the gas-phase reaction TiEt4 + H2S → TiEt3(SH) + C2H6
functional: r²SCAN-D4//PBE0-D3(BJ)
remark: not checked against measurements; the barrier from the reactants' complex may be much higher
ΔH^‡ at 298 K for one step, referenced to isolated reactants: 11.4 kJ mol⁻¹

ceria (CeO2) [Fm-3m, cubic], Co interstitial (Co(i)), with the pure elements as reservoirs
functional: rev-vdW-DF2 with HSE06 band edges
remark: a lower state may be missing; not checked against measurements
E_form (E_F at midgap): 1.25 eV
lowest-formation-energy charge state at midgap: 2 e

amorphous GaZnO_x (Ga/Zn = 2/1), Ga atom (bonded to 4 O; 3.12 Å from the defect) at an O vacancy (charge 0; the missing O was bonded to 2 Ga and 1 Zn; nearest metals Zn at 1.6 Å, Ga at 1.7 Å, Ga at 2.4 Å, Ga at 3.1 Å and Ga at 3.2 Å)
functional: HSE06 on r²SCAN geometries
remark: such values missed their lab check; a learned potential made the glass
⁷¹Ga C_Q: 18.1 MHz

Sn at the coincidence-site interface formed by joining Cu(111) to Mo(110), one solute atom per 1.11 nm², matched at 10:8 surface cells, rotated by 5.3°, Mo strained by 0.3% and -1.7%
functional: RPBE
remark: the same calculation in r2SCAN missed its lab check; an idealized interface, with no sites tried inside the Mo; the conductor would break within itself first
Rice-Wang embrittlement energy per solute atom, signed negative for embrittlers and positive for cohesion enhancers, solute ending up on the Mo fracture surface: -1.03 eV

hydroxylated alpha-Al2O3 (0001) carrying 15.3 × 10¹⁴ bridging OH/cm², band of the antisymmetric Ru-C stretch of CH bonded to two C and Ru (2 modes per cell) at the reacting site after the step O-H* + RuCp2 → O-Ru(C5H5)* + CpH, 1.4 nm² cell
functional: GGA-PBEsol
remark: not checked against measurements; the product may have lower forms; less sure, as it couples to atoms that were held; rough, from few k-points
in-plane IR intensity per cell (x + y): 22 km/mol

bare Ti(0001), ordered monolayer of the amine C8H19N (R-NH2 → RNH2*, R = octyl), 3.85 molecules per nm², 2 per cell
functional: optB88-vdW on rev-vdW-DF2 geometries
remark: not checked against measurements; r2SCAN+rVV10's magnetism here may be an artefact; without spin, though the layer may be magnetic
energy change per molecule on reaction of the gas with the uncoated surface (negative if energy is released): -2.01 eV

amorphous InGaO_x (In/Ga = 1/2), In atom (neighbours O at 2.04, 2.04, 2.07 and 2.17 Å; nearest metal Ga at 3.10 Å; 4.2 Å from the defect) at an O vacancy holding one H (charge 0; as H on metal; the missing O was bonded to 1 In and 2 Ga; nearest metals Ga at 1.8 Å, In at 2.2 Å, Ga at 2.3 Å, Ga at 3.3 Å and Ga at 3.7 Å)
functional: r2SCAN meta-GGA
remark: a learned potential made the glass; this form is never the stable one in HSE06
s-orbital spin population in the atom's PAW sphere: 0.002 electrons
p-projected spin density integrated over the atomic PAW sphere: 0.001 electrons
d-projected spin population within the atomic PAW sphere: 0.000 electrons

α-cristobalite SiO2(101) with 4.9 single silanols per nm², band of the O-H stretch of weakly hydrogen-bonded OH bonded to Si (the higher in wavenumber of 2 such; 3 modes per cell) at the reacting site before the step O-H* + Hf(OiPr)4 → O-Hf(OiPr)3* + iPrOH, 1.6 nm² cell
functional: r²SCAN+rVV10
remark: such values missed their lab check in r2SCAN+rVV10; rough for a hydrogen-bonded group
anharmonicity-corrected wavenumber (Morse model): 3582 cm-1